First-principles data

amorphous mixed oxide of indium, gallium and zinc in the atomic proportions 5:1:6, O atom (bonded to 1 In and 3 Zn; 2.37 Å from the defect) at an O vacancy with one H 2.1 Å away (charge -1; as H on metal; the missing O was bonded to 2 In and 2 Zn; the metals nearest to the vacant site are In at 1.4 Å, Zn at 2.2 Å, Zn at 2.6 Å, Zn at 2.7 Å and In at 2.7 Å); DFT (r2SCAN) (remark: such values missed their lab check; a learned potential made the glass; the structure isn't a minimum in HSE06; it may ionize in a larger cell; metals trap two of the electrons, and in HSE06 such forms are almost never as stable as charge +1; the sign means little, as η is near 1); nuclear quadrupole coupling constant C_Q of ¹⁷O: -3.33 MHz; η (EFG): 0.94
amorphous mixed oxide of indium, gallium and zinc in the atomic proportions 3:1:1, In atom (bonded to 6 O; 2.72 Å from the defect) at interstitial H (charge +1; as a hydroxyl; nearest metals In at 2.5 Å, Ga at 2.6 Å, In at 2.7 Å, In at 2.7 Å and In at 2.7 Å); LAK on r2SCAN geometries (remark: such values missed their lab check, which had only other elements; a learned potential made the glass); indium-115 quadrupolar coupling C_Q: 171 MHz